Calculated properties

Ta2NbN3 in Imm2, Imm2 ordering, 42% unlike pairs
functional: PBEsol
cell volume per atom: 10.7 Å^3/atom